According to PBEsol on r2SCAN+rVV10 geometries, a free-standing (001) film of 2 cation layers cut from θ (C2/m) Al2O3 (indexed on a 11.8 × 2.9 × 5.6 Å cell, bare) (remark: not checked against measurements) has an energy of the crystal that it was cut from relative to the bulk α (corundum, R-3c) phase of 94.7 meV per cation.